Simulation summary

Task: estimate the r2SCAN meta-GGA result for an O atom (bonded to 2 In, 1 Ga and 1 Zn; 3.20 Å from the defect) at an O vacancy (charge 0; the missing O was bonded to 1 In, 1 Ga and 1 Zn; nearest metals Ga at 1.5 Å, Zn at 1.7 Å, In at 2.1 Å, Ga at 2.8 Å and Ga at 3.3 Å) in amorphous InGaZnO₄ with a low mass density of 5.53 g cm⁻³ (remark: such values missed their lab check; a learned potential made the glass).
Answer: NQCC C_Q for ¹⁷O -1.97 MHz and ηQ 0.55

Q: What does LAK on r2SCAN geometries give for an O atom (bonded to 2 In and 2 Zn; 3.96 Å from the defect) at interstitial H (charge -1; as a hydroxyl; nearest metals Zn at 2.4 Å, In at 2.6 Å, Zn at 2.6 Å, In at 2.7 Å and Zn at 2.9 Å) in a-InGaZnO (In:Ga:Zn = 5:1:3) (remark: such values missed their lab check; a learned potential made the glass; it may ionize in a larger cell; metals trap two of the electrons, and in HSE06 such forms are almost never as stable as charge +1; includes a lasting rearrangement of the glass)?
A: The NQCC C_Q for ¹⁷O is 2.76 MHz.

Q: What does LAK on r2SCAN geometries give for an O atom (bonded to 1 In, 1 Ga and 1 Zn at 1.82 to 2.09 Å) in a-InGaZnO (In:Ga:Zn = 2:1:1) (defect-free quenched configuration #1) (remark: such values missed their lab check; a learned potential made the glass)?
A: The NQCC C_Q for ¹⁷O is 5.16 MHz.

Task: estimate the LAK on r2SCAN geometries result for an O atom (bonded to 2 Ga and 1 Zn at 1.82 to 2.06 Å) in amorphous In-Ga-Zn oxide (In:Ga:Zn = 1:3:6) (defect-free, quenched sample 3) (remark: such values missed their lab check; a learned potential made the glass).
Answer: NQCC C_Q for ¹⁷O 4.26 MHz

Task: estimate the r2SCAN meta-GGA result for an O atom (bonded to 5 Zn; 3.61 Å from the defect) at interstitial H (charge -1; as a hydroxyl; nearest metals In at 2.3 Å, Zn at 2.4 Å, Zn at 2.5 Å, Zn at 2.5 Å and Zn at 2.6 Å) in amorphous In-Zn-O with In:Zn = 1:5 (remark: such values missed their lab check; a learned potential made the glass; metals trap two of the electrons, and in HSE06 such forms are almost never as stable as charge +1; the sign means little, as η is near 1).
Answer: NQCC C_Q for ¹⁷O -1.01 MHz and ηQ 0.96

Task: estimate the HSE06 on r2SCAN geometries result for an O atom (bonded to 2 Ga and 2 Zn at 1.83 to 2.13 Å) in amorphous Ga-Zn-O with Ga:Zn = 1:2 (defect-free quenched configuration #1) (remark: such values missed their lab check; a learned potential made the glass).
Answer: NQCC C_Q for ¹⁷O -2.73 MHz

Task: estimate the LAK on r2SCAN geometries result for an O atom (bonded to 2 Ga and 1 Zn; 2.93 Å from the defect) at an O vacancy holding one H (charge -1; as H on metal; the missing O was bonded to 1 In and 2 Ga; nearest metals Ga at 1.8 Å, Ga at 2.0 Å, Ga at 2.8 Å, In at 3.0 Å and Zn at 3.3 Å) in a-InGaZnO (In:Ga:Zn = 1:3:2) (remark: such values missed their lab check; a learned potential made the glass; metals trap two of the electrons, and in HSE06 such forms are almost never as stable as charge +1; includes a lasting rearrangement of the glass).
Answer: NQCC C_Q for ¹⁷O 4.58 MHz

Task: estimate the HSE06 on r2SCAN geometries result for an O atom (bonded to 2 Ga and 1 Zn; 4.00 Å from the defect) at an O vacancy (charge +2; the missing O was bonded to 2 In and 2 Zn; nearest metals Zn at 1.7 Å, In at 2.6 Å, Ga at 3.0 Å, Zn at 3.1 Å and Zn at 3.2 Å) in a-InGaZnO (In:Ga:Zn = 1:1:2) (remark: such values missed their lab check; a learned potential made the glass; includes a lasting rearrangement of the glass).
Answer: NQCC C_Q for ¹⁷O 5.74 MHz

Q: What does r2SCAN meta-GGA give for an O atom (bonded to 1 In, 1 Ga and 2 Zn at 1.85 to 2.28 Å) in amorphous In-Ga-Zn oxide (In:Ga:Zn = 1:4:1) (defect-free, quenched sample 1) (remark: such values missed their lab check; a learned potential made the glass)?
A: The NQCC C_Q for ¹⁷O is -3.11 MHz and the ηQ is 0.89.

Task: estimate the LAK on r2SCAN geometries result for an O atom (bonded to 3 In and 1 Zn; 3.35 Å from the defect) (the higher in coupling of 2 such) at interstitial H (charge -1; as a hydroxyl; nearest metals Zn at 2.4 Å, Zn at 2.4 Å, Zn at 2.5 Å, In at 2.8 Å and In at 2.9 Å) in a-InGaZnO (In:Ga:Zn = 3:1:2) (remark: such values missed their lab check; a learned potential made the glass; metals trap two of the electrons, and in HSE06 such forms are almost never as stable as charge +1).
Answer: NQCC C_Q for ¹⁷O 1.55 MHz

Task: estimate the r2SCAN meta-GGA result for an O atom (bonded to 3 In and 1 Ga; 3.10 Å from the defect) at interstitial H (charge -1; as a hydroxyl; nearest metals In at 2.4 Å, In at 2.5 Å, Ga at 2.8 Å, In at 2.9 Å and In at 3.0 Å) in amorphous In-Ga-O with In:Ga = 1:1 (remark: such values missed their lab check; a learned potential made the glass; it may ionize in a larger cell; metals trap two of the electrons, and in HSE06 such forms are almost never as stable as charge +1; includes a lasting rearrangement of the glass).
Answer: NQCC C_Q for ¹⁷O 2.23 MHz and ηQ 0.62

Q: What does r2SCAN meta-GGA give for an O atom (bonded to 4 Zn at 1.94 to 2.08 Å) in a-InGaZnO (In:Ga:Zn = 1:1:4) (defect-free quenched configuration #4) (remark: such values missed their lab check; a learned potential made the glass; the sign means little, as η is near 1)?
A: The NQCC C_Q for ¹⁷O is 3.38 MHz and the ηQ is 0.94.

Task: estimate the HSE06 on r2SCAN geometries result for an O atom (bonded to 3 In; 3.09 Å from the defect) at an O vacancy holding two H (charge 0; as two H on metals; the missing O was bonded to 1 In and 2 Ga; nearest metals Ga at 1.8 Å, In at 2.2 Å, Ga at 2.5 Å, Ga at 2.9 Å and Ga at 3.5 Å) in amorphous In-Ga oxide (In:Ga = 3:1) (remark: such values missed their lab check; a learned potential made the glass).
Answer: NQCC C_Q for ¹⁷O 6.61 MHz

Task: estimate the HSE06 on r2SCAN geometries result for an O atom (bonded to 3 In and 1 Zn; to 4 In without the defect; 3.63 Å from the defect) at interstitial H (charge -1; as a hydroxyl; nearest metals Zn at 2.2 Å, In at 2.6 Å, Zn at 2.9 Å, In at 3.1 Å and In at 3.1 Å) in amorphous In-Zn-O with In:Zn = 2:1 (remark: such values missed their lab check; a learned potential made the glass; the structure isn't a minimum in HSE06; it may ionize in a larger cell; metals trap two of the electrons, and in HSE06 such forms are almost never as stable as charge +1; includes a lasting rearrangement of the glass).
Answer: NQCC C_Q for ¹⁷O 2.38 MHz

Task: estimate the LAK on r2SCAN geometries result for an O atom (bonded to 3 Ga at 1.85 to 2.00 Å) in amorphous-phase Ga₂O₃ (defect-free quenched configuration #2) (remark: such values missed their lab check; a learned potential made the glass).
Answer: NQCC C_Q for ¹⁷O 4.51 MHz

Task: estimate the r2SCAN meta-GGA result for an O atom (bonded to 1 In and 2 Zn at 1.87 to 2.06 Å) in a-InGaZnO (In:Ga:Zn = 1:2:1) (defect-free quenched configuration #4) (remark: such values missed their lab check; a learned potential made the glass).
Answer: NQCC C_Q for ¹⁷O 4.28 MHz and ηQ 0.17

Q: What does HSE06 on r2SCAN geometries give for an O atom (of a hydroxyl; neighbours Zn at 2.04 Å (which has 5 O), Zn at 2.09 Å (4 O), In at 2.22 Å (6 O); H at 1.011 Å; 1.01 Å from the defect) at an O vacancy holding two H (charge +2; as one H on metal and a hydroxyl; the missing O was bonded to 2 In and 1 Ga; nearest metals Ga at 1.7 Å, In at 2.1 Å, Zn at 3.2 Å, In at 3.3 Å and Zn at 3.4 Å) in a-InGaZnO (In:Ga:Zn = 5:1:6) (remark: such values missed their lab check; a learned potential made the glass)?
A: The NQCC C_Q for ¹⁷O is -3.38 MHz and the ηQ is 0.67.

Q: What does HSE06 on r2SCAN geometries give for an O atom (bonded to 3 In; 3.32 Å from the defect) at an O vacancy (charge 0; the missing O was bonded to 2 In, 1 Ga and 1 Zn; nearest metals Ga at 1.6 Å, In at 1.7 Å, Zn at 2.1 Å, In at 2.5 Å and In at 3.5 Å) in a-InGaZnO (In:Ga:Zn = 2:3:1) (remark: such values missed their lab check; a learned potential made the glass)?
A: The NQCC C_Q for ¹⁷O is -5.04 MHz.

Task: estimate the r2SCAN meta-GGA result for an O atom (bonded to 1 In and 3 Zn; 3.57 Å from the defect) at interstitial H (charge -1; as H on metal; nearest metals In at 1.8 Å, Zn at 1.9 Å, In at 2.5 Å, In at 2.8 Å and Zn at 2.8 Å) in amorphous In-Zn oxide (In:Zn = 1:1) (remark: such values missed their lab check; a learned potential made the glass; usually not the lowest form at this charge).
Answer: NQCC C_Q for ¹⁷O -2.35 MHz and ηQ 0.38

Task: estimate the LAK on r2SCAN geometries result for an O atom (bonded to 2 Ga and 1 Zn at 1.82 to 1.96 Å) in amorphous Ga-Zn-O with Ga:Zn = 1:1 (defect-free quenched configuration #1) (remark: such values missed their lab check; a learned potential made the glass).
Answer: NQCC C_Q for ¹⁷O 5.23 MHz

Q: What does r2SCAN meta-GGA give for an O atom (bonded to 2 In and 1 Zn; to 3 In and 1 Zn without the defect; 3.13 Å from the defect) at an O vacancy (charge 0; the missing O was bonded to 2 In and 2 Zn; nearest metals Zn at 1.6 Å, In at 1.7 Å, In at 2.4 Å, Zn at 2.4 Å and Zn at 3.7 Å) in a-InGaZnO (In:Ga:Zn = 2:1:3) (remark: such values missed their lab check; a learned potential made the glass)?
A: The NQCC C_Q for ¹⁷O is -4.84 MHz and the ηQ is 0.82.